Relaxed structures from a DFT study of interstitial H at the Sb core of the 30° Shockley partial in AlSb (F-43m)

They can include metastable forms and reference structures, such as a clean host or a free molecule. Learned potentials proposed many of the starting structures, and made any amorphous part.

The defect in the dipole's cell (Al288HSb288, charge +1, net moment 0.5 μB), relaxed in r2SCAN:
577
Lattice="23.3494 -21.4254 1.0394 22.1577 21.4254 -0.9375 0 0 17.4789" pbc="T T T"
Sb 13.612 10.253 -0.402
Al 16.154 11.133 -0.265
Al 31.296 11.146 -0.329
Sb 18.726 6.683 -0.215
Sb 26.311 6.67 -0.179
Al 21.257 7.563 -0.178
Al 28.826 7.557 -0.237
Sb 21.23 10.24 -0.193
Sb 28.792 10.23 -0.241
Al 23.755 11.124 -0.187
Sb 16.183 13.815 -0.235
Al 18.722 14.698 -0.159
Al 26.28 14.692 -0.179
Al 18.792 4.008 -0.143
Al 26.386 3.998 -0.118
Sb 23.76 13.802 -0.147
Sb 18.792 17.376 -0.063
Sb 26.319 17.371 -0.092
Al 24.001 0.436 0.038
Al 16.471 0.451 0.027
Al 21.33 18.283 -0.036
Sb 13.972 -0.473 0.09
Al 14.109 -3.148 0.279
Al 29.271 -3.118 0.253
Sb 31.912 -7.56 0.42
Sb 34.463 -3.911 0.416
Al 11.659 -6.788 0.492
Al 34.444 -6.615 0.523
Sb 11.65 -4.135 0.499
Sb 9.131 -7.622 0.645
Al 6.675 -3.151 0.784
H 10.118 -0.635 0.762
Al 37.022 -3.069 0.91
Sb 6.801 -0.461 0.975
Al 4.326 0.474 1.047
Sb 44.896 -0.462 1.174
Al 42.398 0.449 1.239
Sb 4.619 3.14 1.322
Sb 37.196 -0.41 1.376
Al 7.181 4.018 1.4
Sb 7.242 6.696 1.496
Al 37.579 4.078 1.617
Sb 37.623 6.739 1.659
Al 9.794 7.55 1.697
Sb 12.426 3.077 1.833
Sb 35.074 3.253 1.813
Al 32.587 7.62 1.806
Sb 32.567 10.281 1.832
Al 12.344 11.173 1.759
Sb 14.907 6.684 1.866
Sb 30.095 6.679 1.94
Sb 17.429 10.247 1.933
Al 14.96 4.005 1.95
Al 30.161 4.003 2.006
Sb 22.523 6.67 2.015
Al 17.445 7.569 1.957
Al 25.045 7.554 2.006
Sb 25.01 10.227 1.995
Al 19.962 11.13 1.989
Al 27.528 11.109 1.953
Sb 19.979 13.809 2.029
Sb 27.514 13.779 1.992
Al 22.507 14.699 2.047
Sb 32.743 -0.456 2.119
Sb 20.07 3.115 2.063
Sb 27.654 3.107 2.07
Al 22.595 3.997 2.079
Sb 22.566 17.378 2.142
Al 25.091 18.286 2.118
Sb 25.303 -0.458 2.216
Al 20.212 0.445 2.222
Al 27.814 0.435 2.18
Sb 17.693 -0.448 2.256
Al 12.785 0.455 2.292
Sb 20.402 -18.297 2.396
Al 22.922 -17.388 2.358
Sb 22.995 -14.713 2.443
Al 22.992 -6.687 2.446
Sb 22.929 -4.013 2.369
Al 17.862 -3.119 2.389
Al 25.451 -3.129 2.378
Al 17.974 -13.804 2.506
Al 25.522 -13.82 2.454
Sb 17.979 -11.134 2.531
Sb 25.549 -11.144 2.482
Al 28.081 -10.259 2.53
Al 20.496 -10.247 2.482
Sb 20.472 -7.573 2.46
Sb 28.074 -7.581 2.498
Al 15.413 -6.698 2.539
Sb 15.357 -4.022 2.476
Sb 30.565 -4.012 2.479
Al 33.09 -3.079 2.533
Sb 10.392 -0.667 2.479
Al 30.606 -6.689 2.58
Al 35.054 0.715 2.626
Sb 33.167 -11.179 2.688
Al 12.93 -10.273 2.664
Sb 12.908 -7.604 2.687
Sb 35.715 -7.554 2.74
Al 10.386 -3.315 2.715
Al 7.867 -6.769 2.852
Sb 7.87 -4.109 2.936
Al 38.264 -6.702 2.978
Sb 38.324 -4.021 3.071
Al 40.886 -3.145 3.167
Sb 3.102 -0.455 3.231
Al 8.086 0.487 3.178
Al 0.603 0.459 3.296
Sb 41.151 -0.475 3.404
Al 38.653 0.397 3.514
Sb 8.475 3.117 3.595
Sb 38.805 3.097 3.752
Sb 11.07 6.622 3.917
Al 36.366 7.615 3.858
Al 11.065 3.919 3.95
Al 33.871 4.178 4.006
Sb 33.83 6.817 3.998
Al 13.606 7.556 4.028
Sb 13.61 10.251 3.97
Al 31.308 11.131 4.041
Al 28.832 7.564 4.13
Sb 28.796 10.235 4.127
Al 16.15 11.137 4.107
Sb 16.173 13.822 4.138
Sb 16.255 3.113 4.173
Sb 31.428 3.105 4.178
Al 18.79 4.003 4.231
Al 26.386 3.996 4.248
Sb 18.722 6.678 4.157
Sb 26.318 6.67 4.188
Al 21.253 7.56 4.193
Sb 21.228 10.237 4.176
Al 23.754 11.123 4.183
Sb 23.762 13.802 4.222
Al 18.712 14.699 4.216
Al 26.282 14.692 4.193
Al 31.523 0.409 4.329
Sb 23.873 3.108 4.272
Sb 18.773 17.378 4.318
Sb 26.327 17.372 4.281
Al 21.31 18.283 4.338
Sb 21.522 -0.452 4.397
Sb 29.023 -0.462 4.409
Al 24.031 0.437 4.386
Al 16.431 0.45 4.442
Sb 24.168 -18.288 4.539
Al 21.656 -3.123 4.542
Al 19.146 -17.399 4.595
Al 26.705 -17.383 4.552
Sb 26.783 -14.707 4.641
Al 21.734 -13.821 4.634
Sb 24.261 -7.579 4.639
Al 19.207 -6.689 4.644
Sb 19.144 -4.016 4.569
Sb 26.732 -4.022 4.584
Al 29.258 -3.124 4.629
Sb 13.915 -0.469 4.563
Sb 19.217 -14.72 4.674
Al 29.323 -13.821 4.711
Sb 21.753 -11.144 4.664
Sb 29.36 -11.138 4.729
Al 16.719 -10.253 4.724
Al 24.278 -10.254 4.663
Sb 16.695 -7.582 4.706
Al 26.79 -6.696 4.669
Al 14.104 -3.143 4.67
Sb 14.211 -11.153 4.817
Al 31.901 -10.251 4.847
Sb 31.916 -7.557 4.789
Sb 34.482 -3.908 4.78
Al 11.639 -6.733 4.891
Al 34.45 -6.613 4.889
Sb 11.616 -4.052 4.936
Sb 9.132 -7.628 5.019
Al 6.69 -3.162 5.162
Al 35.111 0.715 5.241
Al 37.063 -3.102 5.259
Sb 6.886 -0.478 5.347
Al 4.388 0.466 5.417
Sb 44.83 -0.459 5.56
Al 42.328 0.451 5.641
Sb 37.428 -0.476 5.723
Sb 4.625 3.137 5.692
Al 7.179 4.025 5.772
Sb 7.242 6.702 5.865
Al 37.605 4.079 5.951
Sb 37.632 6.739 6.021
Sb 35.116 3.23 6.137
Al 9.793 7.555 6.066
Al 12.343 11.176 6.129
Sb 12.395 3.046 6.214
Sb 14.896 6.664 6.239
Al 32.581 7.623 6.211
Sb 32.568 10.28 6.218
Al 14.943 3.98 6.325
Al 30.15 4.006 6.343
Sb 30.089 6.68 6.309
Al 17.436 7.558 6.327
Sb 17.424 10.238 6.3
Al 27.53 11.107 6.324
Sb 20.085 3.117 6.43
Sb 27.646 3.106 6.439
Al 22.606 4 6.447
Sb 22.529 6.673 6.382
Al 25.05 7.555 6.372
Sb 25.011 10.228 6.364
Al 19.959 11.123 6.358
Sb 19.978 13.801 6.395
Sb 27.515 13.778 6.365
Al 22.505 14.695 6.414
Sb 32.958 -0.395 6.475
Sb 22.561 17.373 6.504
Al 25.082 18.285 6.481
Sb 17.779 -0.458 6.586
Sb 25.271 -0.462 6.599
Al 20.273 0.448 6.57
Al 27.772 0.433 6.577
Al 22.909 -17.386 6.732
Sb 22.925 -4.016 6.741
Al 25.446 -3.131 6.749
Sb 20.385 -18.295 6.771
Sb 22.988 -14.71 6.814
Al 25.516 -13.813 6.825
Sb 20.471 -7.574 6.832
Al 22.991 -6.689 6.817
Sb 15.39 -4.044 6.832
Sb 30.589 -3.989 6.843
Al 17.888 -3.13 6.751
Al 12.662 0.424 6.787
Al 17.98 -13.803 6.871
Sb 17.981 -11.133 6.901
Sb 25.549 -11.136 6.852
Al 20.497 -10.247 6.853
Al 28.083 -10.25 6.903
Sb 28.082 -7.57 6.869
Al 15.433 -6.718 6.9
Al 30.618 -6.671 6.947
Al 33.121 -3.044 6.89
Al 12.942 -10.312 7.015
Sb 12.938 -7.656 7.014
Sb 33.166 -11.175 7.057
Sb 35.71 -7.552 7.112
Al 7.869 -6.772 7.226
Al 10.373 -3.286 7.204
Sb 7.863 -4.112 7.326
Al 38.257 -6.697 7.36
Sb 38.305 -4.015 7.469
Al 40.863 -3.133 7.549
Sb 3.093 -0.455 7.565
Al 0.605 0.464 7.635
Al 7.995 0.487 7.61
Sb 10.368 -0.666 7.819
Sb 41.057 -0.455 7.822
Al 38.548 0.474 7.97
Sb 8.459 3.118 7.968
Sb 38.784 3.149 8.138
Al 36.369 7.598 8.228
Al 11.055 3.93 8.322
Sb 11.064 6.629 8.287
Sb 13.61 10.252 8.337
Al 33.868 4.051 8.352
Sb 33.855 6.721 8.358
Al 13.604 7.558 8.396
Al 31.296 11.135 8.412
Sb 16.279 3.115 8.536
Sb 31.391 3.13 8.537
Sb 18.731 6.686 8.524
Al 28.827 7.553 8.503
Sb 21.229 10.24 8.546
Sb 28.792 10.224 8.498
Al 16.152 11.131 8.474
Sb 16.18 13.814 8.504
Al 31.604 0.468 8.618
Sb 23.876 3.107 8.645
Al 18.804 4.013 8.595
Al 26.389 3.997 8.621
Sb 26.312 6.669 8.56
Al 21.26 7.565 8.561
Al 23.754 11.123 8.553
Sb 23.755 13.8 8.593
Al 18.718 14.697 8.581
Al 26.273 14.688 8.562
Sb 26.299 17.364 8.649
Sb 29.094 -0.452 8.745
Sb 18.785 17.375 8.676
Al 21.32 18.282 8.704
Sb 14.124 -0.494 8.844
Sb 21.511 -0.453 8.784
Al 24.017 0.436 8.772
Al 16.579 0.458 8.768
Sb 24.167 -18.285 8.904
Al 26.703 -17.379 8.918
Sb 19.146 -4.019 8.945
Al 21.657 -3.124 8.915
Al 19.143 -17.39 8.973
Sb 19.213 -14.713 9.048
Sb 26.782 -14.704 9.007
Al 21.732 -13.817 9.007
Sb 21.755 -11.141 9.036
Al 24.279 -10.25 9.035
Sb 24.265 -7.574 9.009
Al 19.205 -6.693 9.018
Al 26.794 -6.689 9.038
Sb 26.74 -4.013 8.952
Al 14.146 -3.176 9.026
Al 29.269 -3.119 8.992
Al 29.323 -13.825 9.084
Sb 29.359 -11.141 9.101
Al 16.715 -10.263 9.097
Sb 16.693 -7.591 9.083
Sb 14.204 -11.164 9.193
Al 31.898 -10.25 9.217
Sb 31.911 -7.556 9.16
Al 11.688 -6.878 9.235
Sb 11.718 -4.247 9.245
Sb 34.463 -3.909 9.156
Al 34.443 -6.612 9.262
Sb 9.138 -7.636 9.386
Al 6.645 -3.151 9.526
Al 37.023 -3.068 9.649
Sb 6.696 -0.46 9.717
Al 4.248 0.49 9.801
Sb 44.878 -0.462 9.917
Al 42.384 0.451 9.981
Sb 37.197 -0.408 10.115
Sb 4.608 3.147 10.066
Al 7.179 4.013 10.15
Sb 7.238 6.694 10.241
Al 37.58 4.078 10.359
Sb 37.623 6.738 10.404
Al 9.789 7.557 10.437
Al 32.587 7.613 10.546
Al 12.343 11.175 10.497
Sb 12.445 3.078 10.554
Sb 35.074 3.253 10.553
Sb 14.913 6.686 10.602
Sb 32.57 10.271 10.572
Al 14.974 4.008 10.684
Al 30.16 4 10.747
Sb 30.094 6.675 10.68
Al 17.449 7.572 10.695
Al 25.05 7.558 10.745
Sb 17.43 10.249 10.672
Sb 25.014 10.232 10.733
Al 19.963 11.131 10.729
Al 27.533 11.114 10.691
Sb 27.524 13.786 10.727
Sb 10.446 -0.678 10.761
Sb 20.084 3.118 10.801
Sb 27.654 3.106 10.811
Al 22.604 4.003 10.817
Sb 22.529 6.676 10.753
Sb 19.976 13.809 10.768
Al 22.504 14.698 10.787
Sb 32.741 -0.455 10.859
Al 27.814 0.434 10.922
Sb 22.555 17.375 10.882
Al 25.077 18.282 10.857
Sb 17.771 -0.453 10.992
Sb 25.302 -0.457 10.961
Al 12.835 0.45 10.954
Al 20.266 0.45 10.964
Sb 20.395 -18.295 11.138
Al 22.914 -17.384 11.1
Sb 22.93 -4.013 11.113
Al 17.892 -3.127 11.128
Al 25.453 -3.128 11.119
Sb 22.99 -14.71 11.184
Al 17.974 -13.805 11.248
Al 25.518 -13.817 11.196
Sb 25.546 -11.14 11.224
Al 20.496 -10.247 11.224
Sb 20.473 -7.574 11.204
Sb 28.071 -7.578 11.24
Al 22.993 -6.687 11.187
Sb 15.395 -4.045 11.215
Sb 30.563 -4.011 11.219
Sb 17.98 -11.135 11.275
Al 28.079 -10.256 11.274
Al 15.433 -6.719 11.276
Al 30.605 -6.687 11.321
Al 33.089 -3.078 11.272
Sb 33.165 -11.173 11.426
Al 12.945 -10.318 11.404
Sb 12.942 -7.663 11.424
Al 10.409 -3.3 11.357
Al 35.054 0.714 11.366
Sb 35.714 -7.553 11.479
Al 7.877 -6.757 11.585
Al 38.263 -6.701 11.718
Sb 7.89 -4.093 11.656
Sb 38.323 -4.02 11.812
Al 8.17 0.446 11.784
Al 40.884 -3.144 11.909
Sb 3.061 -0.46 11.981
Al 0.573 0.464 12.045
Sb 41.149 -0.475 12.15
Al 38.65 0.398 12.258
Sb 8.509 3.079 12.314
Sb 38.803 3.098 12.496
Sb 11.076 6.628 12.647
Al 36.368 7.612 12.608
Al 11.085 3.928 12.669
Al 33.871 4.177 12.748
Sb 33.831 6.816 12.74
Sb 13.612 10.256 12.707
Al 13.612 7.562 12.761
Al 16.152 11.14 12.845
Al 31.309 11.132 12.776
Sb 16.27 3.12 12.906
Sb 31.428 3.105 12.919
Sb 18.729 6.684 12.894
Sb 26.318 6.671 12.928
Al 21.259 7.565 12.931
Al 28.833 7.565 12.869
Sb 21.232 10.241 12.915
Sb 28.796 10.236 12.866
Al 23.758 11.127 12.922
Sb 16.173 13.825 12.878
Al 26.287 14.696 12.927
Sb 23.874 3.109 13.014
Al 18.801 4.01 12.966
Al 26.387 3.997 12.989
Sb 23.766 13.805 12.959
Al 18.713 14.701 12.956
Sb 26.336 17.376 13.009
Al 24.035 0.438 13.137
Al 31.522 0.409 13.07
Al 16.479 0.456 13.14
Sb 18.774 17.379 13.06
Al 21.31 18.283 13.081
Sb 13.986 -0.48 13.198
Sb 21.528 -0.45 13.158
Sb 29.021 -0.461 13.151
Sb 24.162 -18.285 13.279
Al 19.143 -17.397 13.338
Al 26.7 -17.38 13.295
Sb 19.149 -4.015 13.32
Sb 26.731 -4.021 13.327
Al 21.66 -3.122 13.288
Sb 19.215 -14.718 13.418
Sb 26.781 -14.705 13.383
Al 21.732 -13.819 13.378
Sb 21.752 -11.142 13.408
Al 24.276 -10.253 13.405
Sb 24.26 -7.577 13.382
Al 19.209 -6.689 13.39
Al 26.789 -6.694 13.411
Al 14.118 -3.154 13.385
Al 29.257 -3.123 13.37
Al 29.323 -13.823 13.456
Sb 29.36 -11.14 13.471
Al 16.72 -10.254 13.47
Sb 16.697 -7.583 13.458
Sb 31.916 -7.556 13.529
Sb 34.481 -3.908 13.52
Sb 14.214 -11.156 13.576
Al 31.901 -10.251 13.588
Al 11.652 -6.757 13.588
Al 34.45 -6.613 13.629
Sb 11.636 -4.084 13.576
Sb 9.136 -7.627 13.75
Al 6.699 -3.15 13.88
Al 37.062 -3.102 14
Sb 6.927 -0.463 14.006
Al 35.111 0.714 13.982
Al 4.406 0.465 14.123
Sb 44.826 -0.46 14.315
Al 42.325 0.451 14.39
Sb 4.638 3.133 14.423
Sb 37.426 -0.477 14.466
Al 7.203 3.996 14.494
Sb 7.251 6.68 14.597
Al 37.604 4.081 14.696
Sb 37.631 6.741 14.771
Al 9.798 7.548 14.802
Sb 12.426 3.092 14.927
Sb 35.116 3.231 14.878
Al 12.344 11.175 14.868
Sb 14.909 6.685 14.974
Sb 30.089 6.683 15.049
Al 32.581 7.629 14.951
Sb 17.431 10.248 15.039
Sb 32.566 10.287 14.957
Al 14.965 4.007 15.056
Al 30.15 4.008 15.084
Sb 22.528 6.673 15.123
Al 17.447 7.57 15.064
Al 25.049 7.555 15.112
Sb 25.012 10.228 15.103
Al 19.965 11.129 15.097
Al 27.53 11.109 15.062
Sb 19.984 13.807 15.134
Sb 27.516 13.78 15.1
Sb 32.958 -0.396 15.215
Sb 20.08 3.118 15.172
Sb 27.646 3.108 15.18
Al 22.602 4 15.188
Al 22.512 14.699 15.152
Sb 22.574 17.377 15.243
Al 25.1 18.287 15.216
Sb 25.27 -0.461 15.349
Sb 17.741 -0.449 15.34
Al 20.247 0.448 15.321
Al 27.771 0.435 15.322
Al 12.723 0.463 15.338
Sb 20.385 -18.296 15.512
Al 22.909 -17.386 15.474
Sb 22.924 -4.014 15.488
Al 17.875 -3.121 15.492
Al 25.445 -3.13 15.493
Sb 22.989 -14.711 15.556
Al 17.979 -13.801 15.615
Al 25.516 -13.813 15.567
Sb 17.98 -11.131 15.648
Sb 25.549 -11.136 15.593
Al 20.496 -10.245 15.597
Al 28.083 -10.25 15.643
Sb 20.469 -7.572 15.579
Sb 28.083 -7.57 15.609
Al 15.422 -6.705 15.642
Al 22.989 -6.688 15.56
Sb 15.373 -4.03 15.575
Sb 30.59 -3.989 15.584
Al 33.121 -3.045 15.63
Al 30.618 -6.672 15.688
Sb 10.367 -0.663 15.713
Sb 33.168 -11.18 15.795
Al 12.934 -10.283 15.762
Sb 12.919 -7.619 15.761
Al 10.376 -3.297 15.808
Sb 35.711 -7.553 15.852
Al 7.868 -6.768 15.956
Sb 7.866 -4.108 16.044
Al 38.257 -6.698 16.1
Sb 38.305 -4.015 16.209
Al 40.864 -3.134 16.291
Sb 3.137 -0.454 16.295
Al 8.067 0.484 16.298
Al 0.635 0.46 16.374
Sb 41.056 -0.457 16.567
Al 38.548 0.473 16.713
Sb 8.483 3.112 16.705
Sb 38.785 3.146 16.879
Sb 11.072 6.624 17.024
Al 36.364 7.614 16.971
Al 11.074 3.922 17.054
Al 33.868 4.055 17.091
Sb 33.855 6.726 17.098
Al 13.608 7.559 17.134
Sb 16.262 3.117 17.277
Sb 31.392 3.133 17.277
Al 31.606 0.47 17.358
Sb 23.871 3.107 17.386
Sb 21.489 -0.451 17.532
Sb 29.098 -0.451 17.485
Sb 24.178 -18.288 17.64
Al 19.144 -17.392 17.715
Al 26.715 -17.386 17.652
Sb 26.788 -14.71 17.744
Al 21.734 -13.818 17.748
Sb 24.267 -7.575 17.749
Sb 19.129 -4.011 17.689
Sb 26.742 -4.014 17.693
Al 21.644 -3.123 17.657
Sb 19.215 -14.714 17.789
Al 29.33 -13.832 17.813
Sb 21.756 -11.142 17.776
Sb 29.362 -11.147 17.835
Al 16.708 -10.252 17.839
Al 24.28 -10.251 17.775
Sb 16.68 -7.578 17.827
Al 19.195 -6.686 17.76
Al 26.795 -6.69 17.778
Sb 14.194 -11.142 17.939
Al 31.901 -10.255 17.955
